First-principles data

Calculations on Sr$_{2}$SbSnBi (#11) with r²SCAN+D3(BJ) (remark: doubtful: it includes the strain energy of another functional's geometry) yield an E$_{form}$ of -0.8 eV per atom. Calculations on ZrPt$_{3}$S$_{3}$Se$_{5}$ (#6) with r²SCAN+rVV10 (remark: doubtful: it includes the strain energy of another functional's geometry) yield an E$_{form}$ of -0.7 eV per atom. With r²SCAN, we obtain for SrTaF$_{7}$ (#11) an E$_{form}$ of -3.8 eV per atom. With PET-MAD-S 1.6 (machine-learned potential), we obtain for LaYAgCu (#99) an E$_{form}$ of -0.2 eV per atom. With SCAN+rVV10, we obtain for MgTiIrGa (F-43m) an E$_{form}$ of -0.7 eV per atom. With SevenNet-l3i5 (machine-learned potential), we obtain for MoAl$_{2}$ (#65) an E$_{form}$ of -0.2 eV per atom. Calculations on GaAlBSb$_{3}$ (#20) with LDA yield an E$_{form}$ of 0.1 eV per atom. Calculations on Ba$_{2}$HfOS$_{3}$ (#71) with GGA-PBEsol yield an E$_{form}$ of -2.4 eV per atom. With r²SCAN+D3(BJ), we obtain for Nb2CdCl6 (C2/m) an E$_{form}$ of -1.4 eV per atom. Calculations on BaTeF$_{6}$ (#12) with PBEsol+D3(BJ) (remark: doubtful: it includes the strain energy of another functional's geometry) yield an E$_{form}$ of -2.8 eV per atom. Calculations on AuCaBi (#216) with PBEsol+SOC yield an E$_{form}$ of -0.7 eV per atom. With r²SCAN, we obtain for Ti3RuCN (Imm2) an E$_{form}$ of -0.8 eV per atom. Calculations on Ra$_{4}$Sr$_{2}$Se$_{5}$S (#12) with optB88-vdW (remark: doubtful: it includes the strain energy of another functional's geometry) yield an E$_{form}$ of -2.1 eV per atom. Calculations on NaBaAlH6 (F-43m) with RPA@r²SCAN yield an E$_{form}$ of -0.4 eV per atom. With PET-OMat-S+D3(BJ) (machine-learned potential), we obtain for LaScSe$_{3}$ (#62) an E$_{form}$ of -1.9 eV per atom. Calculations on TiPdAu$_{2}$ (#59) with vdW-DF-C09 (remark: doubtful: it includes the strain energy of another functional's geometry) yield an E$_{form}$ of -0.5 eV per atom. With MS2, we obtain for TiFe$_{2}$Ga (#225) an E$_{form}$ of -0.4 eV per atom. Calculations on Sr$_{3}$MgAg$_{2}$ (#123) with LDA (remark: doubtful: it includes the strain energy of another functional's geometry) yield an E$_{form}$ of -0.2 eV per atom. With rVV10, we obtain for Sn$_{2}$Sb$_{2}$STe$_{4}$ (#164) an E$_{form}$ of -0.3 eV per atom. Calculations on GaClBr2 (P1) with r²SCAN+D3(BJ) yield an E$_{form}$ of -1.2 eV per atom. With r²SCAN, we obtain for Fe7Al2 (P-3m1) an E$_{form}$ of -0.2 eV per atom. Calculations on SrGa$_{3}$ (#166) with BEEF-vdW yield an E$_{form}$ of -0.3 eV per atom. With WC, we obtain for MgAg2Sn (P4/mmm) an E$_{form}$ of -0.2 eV per atom. With r²SCAN+D4, we obtain for CsRb$_{3}$AuBr$_{3}$ (#38) an E$_{form}$ of -1.6 eV per atom. With r²SCAN, we obtain for CdHg2STe2 (C222) an E$_{form}$ of -0.2 eV per atom. With GGA-PBEsol, we obtain for Ta$_{3}$N$_{2}$ (#167) an E$_{form}$ of -1.1 eV per atom. Calculations on CaCl$_{4}$ (#2) with r²SCAN yield an E$_{form}$ of -1.6 eV per atom. With HSE, we obtain for SrZrAu$_{2}$Zn$_{2}$ (#164) an E$_{form}$ of -0.5 eV per atom. With HSE, we obtain for PtRhAl$_{2}$ (#139) (remark: doubtful: it includes the strain energy of another functional's geometry) an E$_{form}$ of -1.2 eV per atom. With r²SCAN, we obtain for BaSiCl$_{4}$F$_{2}$ (#139) an E$_{form}$ of -2.4 eV per atom. Calculations on PtZn2Ga (P63/mmc) with PET-OMat-S (machine-learned potential) yield an E$_{form}$ of -0.4 eV per atom. Calculations on SrMoO$_{3}$ (#12) with TPSS (remark: doubtful: it includes the strain energy of another functional's geometry) yield an E$_{form}$ of -2.4 eV per atom. Experimentally, SrMoO3 (Pm-3m) has a formation enthalpy of -295.6 kcal/mol (298 K).